First-principles data

r²SCAN+rVV10 gives Tl₃CaPu₂S₆ [C2/m] a number of electrons in occupied 6s states per Tl atom of 1.9, a Tl 6s-band center vs. VBM (occupied states) of -4.64 eV, a number of electrons in occupied 6p states per Tl atom of 0.9, a number of electrons in occupied 6d states per Pu atom of 2.3, a number of electrons in occupied 5f states per Pu atom of 5.1 and a Pu 5f-band center vs. VBM (occupied states) of -1.37 eV. DFT (r2SCAN) predicts that BaCuIrO₅ [P1̄] has an E_form of -1.37 eV per atom. hybrid DFT (HSE06) gives FrAuH₃ [I4/mmm] a calculated bandgap of 3.77 eV. DFT (r2SCAN) gives Ti5VGa3 [P63/mcm] a shortest Ti–Ga bond length of 2.59 angstrom, a nearest-neighbour Ti–Ti distance of 2.70 angstrom and a nearest-neighbour V–V distance of 2.70 angstrom.